First-principles data

* the reaction CH3CH2I* → CH3CHI* + H* on Rh(111) precovered with 3.0 CH2CHCH2 per nm², 1.01 nm² cell: harmonic transition-state theory on optB88-vdW//rev-vdW-DF2 (remark: the same calculation in rev-vdW-DF2 missed its lab check on clean surfaces' barriers; the layer rearranges into a higher form than its reference, and a lower one may exist; an adsorbed state may be short-lived; the barrier may be too high, as the path starts above the reactants' lowest state) common logarithm of the rate constant of the back reaction in s⁻¹ per site, at 300 °C and unit coverages 8.7
* H elimination from adsorbed CH4 to adsorbed CH3 on Si-terminated CoSi2(111) already carrying 5.4 CH3/nm², in-plane cell area 1.12 nm²: harmonic transition-state theory on optB88-vdW//rev-vdW-DF2 (remark: the same calculation in rev-vdW-DF2 missed its lab check on clean surfaces' barriers; the surface itself rearranges; the layer rearranges into a lower form than its reference) common logarithm of the rate constant of the back reaction in s⁻¹ per site, at 300 °C and unit coverages -4.2